At the rev-vdW-DF2 level, trigonal selenium (Se) [P3₁21, #152] shows a mass density of 5.066 g/cm3. As measured, it has a density of 4.8 g/cm³ (hexagonal-rhombohedral, gray).

According to DFT-PBEsol, rhombohedral Hf₂Nb₃Pt [R3̄m, #166] has a formation energy from the elements of -0.4 eV per atom.

According to DFT-HSE06, tetragonal SrYSi₄ [I4̄m2, #119] (cell parameters taken from SrYAl₄) (remark: without LO-TO splitting) has a highest phonon wavenumber at q = 0 (without LO–TO splitting) of 398 cm^-1.

At the DFT-PBEsol level, tetragonal AgCuSc₂Se₄ [I4̄, #82] (at 4 gigapascals) (remark: without LO-TO splitting) shows a highest phonon wavenumber at q = 0 (without LO–TO splitting) of 314 cm^-1.

According to DD-RSH-CAM, tetragonal Li₂CdSiSe₄ [I4̄, #82] has a calculated band gap of 4.1 eV.

At the PET-OMAD-S+D3(BJ) (machine-learned potential) level, monoclinic Ag₂HgSnSe₂S₂ [C2, #5] shows a mean atomic volume of 25 A^3/atom.

At the DFT-r2SCAN level, CrB-type vanadium monoboride [Cmcm, #63] shows an electronic DOS in a window of about ±0.2 eV centered on the Fermi energy of 0.290 states/eV per atom, an average Fermi velocity of 4.148 10⁵ m/s, a free-carrier plasma energy averaged over all directions of 4.181 eV and a direction-averaged resistivity scaling figure of merit (ρ0λ) of 13.16 10⁻¹⁶ Ω m².

According to DFT-r2SCAN, rhombohedral CdIn₄P₄Se [R3m, #160] has a me* of 0.07 mₑ.

At the PBEsol+D3(BJ) level, monoclinic CaMg₃H₄N₄ [P2, #3] shows a mean atomic volume of 10 A^3/atom.

At the DFT-HSE06 level, monoclinic Sr₆S₅Se [C2/m, #12] shows a calculated band gap of 3.3 eV.

At the DFT (LDA) level, tetragonal La₂Ru₂GeSi [P4mm, #99] (at 4 gigapascals) shows a mean atomic volume of 20 A^3/atom.

According to DFT-PBEsol, cubic zirconium carbide (remark: without LO-TO splitting) has a highest phonon wavenumber at q = 0 (without LO–TO splitting) of 442 cm^-1. In experiments on it, the zone-centre TO phonon is 13 THz (zone-centre optical mode, TO and LO not distinguished).

At the PET-OMat-S (machine-learned potential) level, orthorhombic InAlB₂P₄ [Pmm2, #25] shows a bulk modulus B0 of 100 GPa.

According to PET-OMat-S (machine-learned potential), La2Ag2SiSn [P3m1] has an elastic stiffness c44 of 40.79 GPa, a VRH Poisson's ratio of 0.280, a longitudinal acoustic velocity (polycrystalline average) of 3.933 km/s, a transverse elastic wave velocity in the polycrystal of 2.173 km/s and a θD from elastic constants of 245.4 K.

According to PBEsol+D3(BJ), monoclinic Ag₂HgGeS₂Se₂ [C2, #5] (remark: doubtful: it includes the strain energy of another functional's geometry) has a formation energy from the elements of -0.2 eV per atom.

According to HSEsol, hexagonal TiCuIn [P6₃/mmc, #194] has a mean atomic volume of 16 A^3/atom.

At the rev-vdW-DF2 level, monoclinic GaY₂BP₄ [Pm, #6] (cell parameters taken from GaIn₂BP₄) (remark: doubtful: the gap is so narrow that the bands may be crossed or inverted) shows a calculated minimum vertical band gap of 0.207 eV.

At the DFT (LDA) level, orthorhombic Ga₃AlNAs₃ [Amm2, #38] (remark: doubtful: it includes the strain energy of another functional's geometry) shows a formation energy from the elements of -0.2 eV per atom.

At the DFT-PBEsol level, Ti8Fe3Ni [P422] shows a mass density of 5.813 g/cm3, a mean NN distance of 2.477 angstrom, an a-axis length of 5.779 angstrom, a lattice parameter c of 5.211 angstrom and a mean bond length between the Ti site and its 4 nearest neighbours of 2.498 angstrom.

According to DFT-PBEsol, HP3-silicon disulfide (under biaxial strain of -0.8% in the (001) plane) has a min. optical phonon freq. at Γ (imag. as negative) of 117.0 cm^-1, a directionally averaged lattice thermal conductivity κL at 300 K of 10.77 W/mK, a lattice thermal conductivity κ⊥ (normal to c) at 300 K of 9.634 W/mK, a c-axis phonon thermal conductivity κph at T = 300 K of 13.04 W/mK and an isotopically pure lattice thermal conductivity κ_pure at 300 K, averaged over x, y and z of 10.94 W/mK.

According to vdW-DF3-opt2, tetragonal Sr₂Ca₂Ru₄Si₃Ge [I4mm, #107] has an electronic DOS in a window of about ±0.4 eV centered on the Fermi energy of 0.456 states/eV per atom and a ΔE_mix vs. P4mm SrCaRu₂Ge₂ and P4mm SrCaRu₂Si₂ of -3.253 meV/atom.

According to DFT-HSE06, monoclinic Ti₄AsSbBi₂ [P2/m, #10] has a calculated band gap of 0.0 eV.

At the PBEsol+D3(BJ) level, trigonal Al₃As₃Si₃SeS₂ [P31m, #157] shows a mean atomic volume of 22 A^3/atom.

According to r2SCAN+rVV10, tetragonal CdZn₄SSe₄ [I4̄m2, #119] has a calculated band gap of 1.7 eV.

At the DFT-r2SCAN level, trigonal Pd₂Ga₂Ge [P3̄m1, #164] shows a room-temperature resistivity of 19 μΩ-cm.

At the SevenNet-l3i5 (machine-learned potential) level, K2HfTaO6 [Fm-3m] shows a mean atomic volume of 14 A^3/atom.

At the DFT-r2SCAN level, ZrSiN2O [Cc] shows a mean bond length between the Zr site and its 4 nearest neighbours of 2.078 angstrom.

At the PBEsol+DMFT level, L12-ordered Fe₃Pt shows a maximum long-time d-shell magnetic moment in the paramagnetic phase of 2.276 μB and a largest instantaneous d-electron local moment of 2.643 μB.

At the DFT-HSE06 level, rhombohedral Ta₂PtGa₃ [R3̄m, #166] (cell parameters taken from Ta₂PtCu₃) shows a min. optical phonon freq. at Γ (imag. as negative) of 56.37 cm^-1.

According to DFT-r2SCAN, orthorhombic NaPtPS₂O₂ [Ima2, #46] has a formation energy from the elements of -1.2 eV per atom.

According to r2SCAN+SOC, tetragonal PtZn₂In [I4̄m2, #119] has a formation energy from the elements of -0.3 eV per atom.

According to DFT-HSE06, C40 chromium disilicide [P6₂22, #180] (under biaxial strain of -1% in the (0001) plane) has a calculated band gap of 1.4 eV. Experimentally, unstrained CrSi2 (C40 hexagonal, P6222) has a band gap of 0.35 eV (indirect).